| Formula | Space group | System | Theory | Result |
|---|---|---|---|---|
| orthorhombic LaScTe3 | Pnma | at a temperature of 600 K | r2SCAN+rVV10 | lattice thermal conductivity along the a axis 0.83 W/(m K); b-axis lattice thermal conductivity 0.63 W/(m K); κL,c 0.54 W/(m K) |
| cubic ordered Mg0.75Cd0.25Te | P-43m | - | r2SCAN+rVV10 | mean coefficient of linear thermal expansion at 100 K 1.0 ppm/°C; mean coefficient of linear thermal expansion at 200 K 4.0 ppm/°C; mean coefficient of linear thermal expansion at 300 K 4.8 ppm/°C; mean coefficient of linear thermal expansion at 400 K 5.2 ppm/°C; mean coefficient of linear thermal expansion at 500 K 5.3 ppm/°C; mean coefficient of linear thermal expansion at 700 K 5.5 ppm/°C |
| monoclinic Ag2S3SnTeZn | Cm | at a temperature of 300 K | r2SCAN+rVV10 | median phonon MFP for thermal transport 5.7 nm; median group velocity of heat-carrying phonons 1.5 km/s; median phonon lifetime (heat-carrying modes) 3.6 ps |
| monoclinic La4N2SeTe2 | C2/m | at a temperature of 300 K | r2SCAN+rVV10 | κph 2.9 W/(m K); phonon thermal conductivity of the isotopically pure crystal 2.9 W/(m K); lattice thermal conductivity κL for 100 nm grains 2.2 W/(m K); lattice component of thermal diffusivity 2.0 mm²/s; volumetric specific heat at constant volume 1.40 MJ/(m³ K); heat-capacity-weighted anharmonic phonon linewidth as a percentage of frequency 1.4 |
| chalcopyrite AgInS2 | - | - | r²SCAN | u_rms,∥c(Ag, 298 K) 0.191 Å; u_rms of Ag perpendicular to c at 298 K 0.183 Å; u_rms,∥c(In, 298 K) 0.119 Å; u_rms of In perpendicular to c at 298 K 0.124 Å; u_rms,∥c(S, 298 K) 0.134 Å; u_rms of S perpendicular to c at 298 K 0.126 Å |
| monoclinic LiO7P2V | P21 | - | r2SCAN+U and HSE06 | vibrational frequency with the highest IR intensity 1080 cm⁻¹; IR intensity of the most intense mode 1313 km/mol; IR intensity summed over all modes 9735 km/mol; maximum polar LO phonon wavenumber 1256 cm⁻¹ |
| ordoñezite (O6Sb2Zn) | - | - | r²SCAN | u_rms,∥c(Zn, 298 K) 0.060 Å; u_rms of Zn perpendicular to c at 298 K 0.080 Å; u_rms,∥c(Sb, 298 K) 0.047 Å; u_rms of Sb perpendicular to c at 298 K 0.054 Å; u_rms,∥c(O, 298 K) 0.064 Å; u_rms of O perpendicular to c at 298 K 0.078 Å |
| CdBeTe2 | Pmn21 | electrons | HSE06+SOC | max. power factor/τ (T = 300 K) 12 ×10¹⁰ W/(m K² s); max. power factor/τ (T = 600 K) 39 ×10¹⁰ W/(m K² s); max. power factor/τ (T = 900 K) 72 ×10¹⁰ W/(m K² s) |